According to r2SCAN + SOC, Fe₂Co₄AlSi [R3̄m] has a magnetic anisotropy constant of 0.018 MJ/m³ and a magnetic anisotropy energy of 0.0017 meV per magnetic atom.
According to r2SCAN + SOC, CoNi5Pd12 [Cmmm] has a magnetic anisotropy constant of 0.069 MJ/m³ and a magnetic anisotropy energy of 0.018 meV per magnetic atom.
According to r2SCAN + SOC, Cr₂RuN [R3m] has a magnetic anisotropy constant of 0.14 MJ/m³ and a magnetic anisotropy energy of 0.019 meV per magnetic atom.
At the r2SCAN + SOC level, VMnB4 [P6/mmm] shows a magnetic anisotropy constant of -0.60 MJ/m³ and a magnetic anisotropy energy of -0.17 meV per magnetic atom.
At the r2SCAN + SOC level, YCo₂Ga₂B [P4/mmm] shows a magnetic anisotropy constant of -0.13 MJ/m³ and a magnetic anisotropy energy of -0.034 meV per magnetic atom.
At the r2SCAN + SOC level, Sc₃MnCu₂ [P4/mmm] shows a magnetic anisotropy constant of 0.052 MJ/m³ and a magnetic anisotropy energy of 0.034 meV per magnetic atom.
According to r2SCAN + SOC, V₆Cr₅Ir [Immm] has a magnetic anisotropy constant of 0.033 MJ/m³ and a magnetic anisotropy energy of 0.0029 meV per magnetic atom.
At the r2SCAN + SOC level, VFeCu [Cmcm] shows a magnetic anisotropy constant of 0.034 MJ/m³ and a magnetic anisotropy energy of 0.0040 meV per magnetic atom.
At the r2SCAN + SOC level, LaCrPoO6 [P-31c] shows a magnetic anisotropy constant of 0.16 MJ/m³ and a magnetic anisotropy energy of 0.13 meV per magnetic atom.
At the r2SCAN + SOC level, La₃Co₄Al₂ [C2/m] shows a magnetic anisotropy constant of 0.41 MJ/m³, a magnetic anisotropy energy of 0.12 meV per magnetic atom, a magnetic anisotropy field of 3.0 T, a magnetic hardness parameter of 2.11 and a bound on the energy product of 23 kJ/m³.
According to r2SCAN + SOC, NiPt9Zn2 [P4/mmm] has a magnetic anisotropy constant of -1.13 MJ/m³ and a magnetic anisotropy energy of -1.2 meV per magnetic atom.
According to r2SCAN + SOC, CmCl₃ [P6₃/m] has a magnetic anisotropy constant of -1.51 MJ/m³ and a magnetic anisotropy energy of -0.95 meV per magnetic atom.
According to r2SCAN + SOC, FeSn [Pmma] has a magnetic anisotropy constant of 0.58 MJ/m³, a magnetic anisotropy energy of 0.13 meV per magnetic atom, a magnetic anisotropy field of 1.8 T, a magnetic hardness parameter of 1.06 and a bound on the energy product of 128 kJ/m³.
At the r2SCAN + SOC level, Ag₃MnCr₂Se₆ [C2/m] shows a magnetic anisotropy constant of 0.29 MJ/m³, a magnetic anisotropy energy of 0.15 meV per magnetic atom, a magnetic anisotropy field of 1.5 T, a magnetic hardness parameter of 1.24 and a bound on the energy product of 47 kJ/m³.
At the r2SCAN + SOC level, V2MnRh9 [P4/mmm] shows a magnetic anisotropy constant of -0.13 MJ/m³ and a magnetic anisotropy energy of -0.14 meV per magnetic atom.
At the r2SCAN + SOC level, MnAl₃ [I4/mmm] shows a magnetic anisotropy constant of -0.16 MJ/m³ and a magnetic anisotropy energy of -0.059 meV per magnetic atom.